Compound & Symmetry & Case & Functional & Remark & Result \\
\hline
intermetallic Sc$_{2}$RuIr (1 1 0) & Fm$\bar{3}$m & 4.5 Å thick film & r2SCAN+SOC & - & surface formation energy 2.1 J/m2 \\
HgCd3Te4 & Cm & - & r2SCAN meta-GGA & - & effective mass of electrons 0.05 mₑ \\
yttrium cobalt nickel arsenide Y$_{2}$CoNi$_{3}$As$_{4}$ & C222 & Sb substituting for As (Sb$_\text{As}$) (site 3 of 3), 1 in every 12 substituted & r2SCAN meta-GGA & - & a 5.848 angstrom; b 5.854 angstrom; cell length c 9.463 angstrom; mean dopant–neighbour distance over the 5 closest atoms 2.526 angstrom; relative change in mean atomic volume 1.843 % \\
Ca2PdAu3In2 & P3m1 & neutral Ca vacancy (14-fold site), 32-atom cell, from the pure elements & r2SCAN+SOC & doubtful: it includes the strain energy of another functional's geometry & energy of formation 3.2 eV \\